[r2SCAN] K4WO5 [I4], -1% biaxial strain in the (110) plane: energy relative to the unstrained cell = 0.791 meV/atom, mean in-plane stress, positive in tension = -0.750 GPa
[PBEsol] hexagonal CrS [P63/mmc] (remark: not the ground state): energy of formation = -0.52 eV per atom [lab value: CrS (phase not stated): formation enthalpy = -155.7 kJ/mol (298 K)]
[LDA] monoclinic C10H8N2 [P21/c], 3 GPa: computed smallest direct gap = 2.823 eV
[r2SCAN] orthorhombic Ga2AlN2P [Imm2]: volume = 13.7 Å³ per atom
[SCAN] tetragonal Sn2LaKO6 [P4/mmm], uniaxially strained by +2.4% along [100]: volume = 13.5 Å³ per atom
[r2SCAN] tetragonal Ga7AsSb6 [I-4m2]: mean electron mass = 0.02 electron masses
[SOGGA] tetragonal NiPd3PtFe5 [P4mm], -1.5% isotropic strain within the (100) plane: density of states within about 0.2 eV of the Fermi level = 0.705 states/eV per atom, spin polarisation near the Fermi level = -55.26 %, largest spin moment on one atom = 2.856 μB
[PBEsol] monoclinic TaIrO4 [P2/c]: volume = 11.0 Å³ per atom
[DD-r2SCANH] K2SiH6 [Fm-3m]: computed smallest direct gap = 5.014 eV
[PBEsol] monoclinic Ti3Pb2O8 [C2/m]: mean electron mass = 1.28 electron masses
[HLE16] HfO2 [Pca21]: mean electron mass = 1.56 electron masses
[PBEsol] cubic PbSr3O4 [Pm-3m]: volume = 17.0 Å³ per atom
[SevenNet-l3i5 (machine-learned potential)] rhombohedral VGaMg2O6 [R3]: bulk modulus = 149 GPa
[HSE06+D3(BJ)] monoclinic C7H13ClN2O5 [P21/c], [001]–[010] shear strain: +2.4%: computed band gap = 6.36 eV
[PET-MAD-S 1.6 (machine-learned potential)] trigonal Ti2C [P-3m1]: volume = 13.2 Å³ per atom
[r2SCAN+D3(BJ)] monoclinic Pd2GeO6 [C2/m]: lattice constant a = 12.26 Å, lattice constant b = 2.978 Å, lattice constant c = 5.580 Å, density = 6.260 g/cm³, mean distance to the nearest neighbour = 1.955 Å, β of the conventional cell = 96.69 °
[r2SCAN] AgBa2Fe2N3 [Cc]: largest spin moment on one atom = 2.838 μB
[LDA] TaNbO5 [Pm], +2.4% biaxial strain in the (001) plane, other dimensions held (remark: doubtful): hole mass (harmonic mean over directions) = 2.104 m_e
[QSGW] rock-salt BaS, +1.6% isotropic strain within the (111) plane: computed band gap = 4.12 eV [lab value: unstrained BaS (rock salt, Fm-3m): band gap = 3.8 eV]
[PBEsol+U] tetragonal HfCrF6 [I4/mmm], ferromagnetic (110) planes stacked antiferromagnetically (remark: doubtful: it includes the strain energy of another functional's geometry): energy relative to the ferromagnetic start = 0.76 meV per Cr atom
[TM] orthorhombic In4N2AsSb [Pmm2]: density of states within about 0.2 eV of the Fermi level = 0.203 states/eV per atom
[MS-B86bl] hexagonal MnCaPH [P63mc] (remark: not the ground state; doubtful: it relaxed to a cell whose proportions differ from the given one's by over 8%): energy of formation = -0.61 eV per atom
[optB88-vdW] rhombohedral ZrHf3S8 [R-3m], uniaxially strained by +3.6% along [1-100]: hole mass (harmonic mean over directions) = 0.364 m_e
[PBE0-1/3+SOC] trigonal Hg2Cd2STe3 [P3m1], +1% isotropic strain within the (0001) plane: computed smallest direct gap = 1.086 eV, energy relative to the unstrained cell = 1.590 meV/atom, mean in-plane stress, positive in tension = 0.806 GPa
[HSE06] orthorhombic SnTi2PbO6 [Amm2], uniaxially strained by -1% along [100] (remark: doubtful): mean electron mass = 1.28 electron masses
[PBEsol] monoclinic Bi4As3Se [Pm]: lowest optical phonon at the zone centre (negative if imaginary) = 32.54 cm⁻¹
[HSE06] hexagonal TaB2 (remark: doubtful: it includes the strain energy of another functional's geometry): energy of formation = -0.72 eV per atom [lab value: formation enthalpy = -209.3 kJ/mol, or -0.7231 eV/atom (hexagonal)]
[PET-OMat-S (machine-learned potential)] tetragonal AlCo8 [I4/mmm]: energy of formation = -0.09 eV per atom
[LDA] Hf4Ru3Zn [P4/mmm], at 6 GPa: density of states within about 0.2 eV of the Fermi level = 0.277 states/eV per atom
[r2SCAN] orthorhombic NbTi2Sb [Ama2], -2.25% isotropic strain within the (001) plane: longest distance from Ti to its first shell of neighbours = 3.421 Å, strain normal to the (001) plane = 2.684 %
[PET-OMAD-S (machine-learned potential)] rhombohedral Ti2S3 [R-3c]: volume = 17.1 Å³ per atom
[PBEsol] tetragonal Ni2FeTa [P4/mmm]: computed band gap = 0.00 eV